Computed values

- clean amorphous HfO2, RuO4 adsorbed, A = 1.19 nm², P = 10 Pa: transition-state theory on rev-vdW-DF2//r2SCAN+rVV10 (remark: this method missed its lab check on desorption; one patch of a glass that a learned potential made) log10(θ) at adsorption-desorption equilibrium for the intact molecule, 250 °C, reactions ignored -2.6
- monoclinic zirconia [#14], O_i–Ge_Zr complex, most favourable atomic arrangement for each defect charge: DD-r2SCAN (remark: not checked against measurements) lowest principal value of the defect elastic dipole, q = -2, Fermi energy at the valence-band maximum (expansion positive) -7.4 eV, intermediate principal component of the defect elastic dipole in charge state -2, Fermi energy at the valence-band maximum, positive for a defect that expands the host -5.1 eV, elastic dipole tensor, max. principal value (q = -2, E_F at VBM, > 0 for expansion) 14.9 eV
- β-phase Ga2O3 (C2/m) at a doping level of 3.2×10²¹ cm⁻³ (Ge substituting for 8.33% of the Ga atoms), periodic neutral impurity centers of C_1h symmetry, 4 O in the first coordination shell, pristine r2SCAN lattice vectors, non-SOC calculation: HSE06 on r2SCAN geometries (remark: not checked against measurements; another form is close in energy, and other methods may prefer it) electron Fermi energy (E_F − E_c) with the donors replaced by host atoms and their electrons compensated by jellium 2.039 eV
- amorphous 1:3:6 indium-gallium-zinc oxide, Zn atom (bonded to 5 O; 3.06 Å from the defect) at an O vacancy holding one H (charge +1; as H on metal; the missing O was bonded to 2 Ga and 2 Zn; nearest metals Ga at 1.8 Å, Ga at 2.3 Å, Zn at 2.3 Å, Zn at 2.5 Å and Zn at 3.2 Å): r²SCAN (remark: such values missed their lab check; a learned potential made the glass) C_Q (e²qQ/h) of ⁶⁷Zn 21.7 MHz, electric-field-gradient (EFG) asymmetry η 0.38
- an As dangling bond (backed by one As, one Ga and one In) near the interface of Al2O3 on As-terminated In0.5Ga0.5As(001), 1.4 Å into the In0.5Ga0.5As from interface 2, the lower As-terminated (001) face of In0.5Ga0.5As against Al2O3, total charge 0, reaction: among the atoms of As• + HF, a step that breaks As-H and forms As-H: r²SCAN (remark: one path at one site in one model; a more direct path may be much lower; more than one step, with one saddle converged; the products have a lower arrangement; not checked against measurements) barrier height for the reverse reaction 2.08 eV
- a 5-layer stack of WS2 in AbA BcB AbA CaC AbA stacking, sites lettered from the bottom, anions in capitals: r2SCAN+rVV10 (remark: not checked against measurements) conduction band edge E_c at 0.53 of the Γ–K distance from the zone center, relative to the vacuum level on the upper side -4.065 eV, CBM weight on layer 1 from the bottom 4 %, CBM weight on layer 2 from the bottom 12 %, CBM weight on layer 3 from the bottom 30 %, CBM weight on layer 4 from the bottom 41 %, CBM weight on layer 5 from the bottom 13 %
- O(2×1)/Mo(110) with threefold-hollow adsorption at θ_O = 0.5, surface O atom (bonded to 3 Mo, and to Al of the adsorbate; 0.2 Å above the adsorbate-free surface's top heavy atom) beside intact adsorbed AlMe2Cl, coverage = 0.89/nm2: r2SCAN on r2SCAN+rVV10 geometries (remark: at best metastable, as a reacted form is lower) initial-state Bader charge of O (no core hole) -1.35 e, net Bader charge of the core-ionized oxygen atom, core-hole charge included -0.88 e
- Si(110) with a full layer of H, one on each top Si atom, etch step (*Si)(*SiH)SiF2 + H2O(g) → (*Si)SiF2(OH) + *SiH2 (H2O breaking the Si-Si chain bond; once the site has reacted with 1 HF), simulation cell with a 1.25 nm² cross-section parallel to the surface: r2SCAN+rVV10 Si-O separation at the saddle point (bond formed in the reaction) 1.83 Å, Si-H separation at the saddle point (bond formed in the reaction) 1.81 Å, O-H separation at the saddle point (bond broken in the reaction) 1.22 Å, Si-Si distance at the transition state, a bond that the reaction breaks 2.84 Å, lower bound on the imaginary frequency of the transition state 1074 1/cm
- (101) face of alpha-cristobalite SiO2 carrying 4.9 hydroxyls per square nanometre as single silanols, Cl atom (in Cl3HOW; bonded to W; one of 2 alike) of the adsorbed product of the step O-WCl4* + H2O → O-WCl3(OH)* + HCl (earlier: WCl5 binds at O-H and loses Cl as HCl), coverage = 0.61/nm2: PBEsol ΔSCF on r2SCAN+rVV10 geometries (remark: not checked against measurements; the product may have lower forms) Cl 2p3/2 binding energy shift relative to Cl bonded to H in gas-phase HCl -2.59 eV
- [VF5(H2O)]²⁻(aq) + F⁻(aq) ⇌ [VF6]³⁻(aq) + H2O: LC-ωPBE-D3(BJ)/SMD//B3LYP-D4 with no outer waters (remark: the same calculation in ωB97M-V/SMD missed its lab check; the method's mean absolute error on like measurements is 8.8 log units) log10 of the stability constant at 25 °C 5.2
- amorphous 2:1:2 indium-gallium-zinc oxide, O atom (bonded to 3 In and 1 Zn; 3.48 Å from the defect) at an O vacancy holding one H (charge +1; as H on metal; the missing O was bonded to 3 In; nearest metals In at 2.1 Å, In at 2.1 Å, In at 2.6 Å, In at 3.3 Å and Zn at 3.5 Å): r²SCAN (remark: not checked against measurements; a learned potential made the glass; without the cell's charged background, about 0.2 eV higher per unit of positive charge; with the core hole its sign may differ) initial-state contribution to the O 1s binding energy shift from the average over O atoms in the defect-free film -0.08 eV, O 1s BE shift (initial state only, same atom, defective minus pristine) 0.07 eV
- O vacancy decorated with 2 H atoms near the amorphous HfO2/amorphous InGaZnO4 interface, a-InGaZnO4 side of interface 1, d = 2.4 Å: HSE06 (remark: one site in one model) total spin magnetic moment (q = +2) 0.00 μ_B
- an extra Na atom in amorphous ZnSnO3, charge +1, Fermi level at mid-gap, mean over cells' lowest sites: DD-PBE0 on r2SCAN geometries (remark: not checked against measurements; a learned potential made the glass) E_sol (ref. free Na atom) -3.98 eV
- wurtzite AlN with Y on 25% of the cation sites, with the dopants filling whole columns along c, stress-free, Al36Y12N48 cell: PBEsol (remark: the same calculation in r2SCAN+rVV10 missed its lab check) squared thickness-mode coupling factor k_t² 11.4 %
- Ir on free-standing pristine 1L h-BN under +2% biaxial strain (tensile), at its adsorption site: r2SCAN+rVV10 Q_B(Ir) -0.05 e, Hirshfeld magnetic moment of Ir 2.58 μ_B, M_tot 3 μ_B, d_min(Ir–B) 2.39 Å, d_min(Ir–N) 2.45 Å
- COOH* fragmentation step giving CO* + OH* on an IrAl(110) slab with an Al/Ir mixed termination: harmonic transition-state theory on RPBE//rev-vdW-DF2 log10 of the rate constant of the forward reaction in s⁻¹ at 200 °C 4.6, log10 of the rate constant of the forward reaction in s⁻¹ at 300 °C 6.1, log10 of the rate constant of the forward reaction in s⁻¹ at 400 °C 7.1, 300 °C reverse rate constant per site at unit coverages, log10(k/s⁻¹) -2.5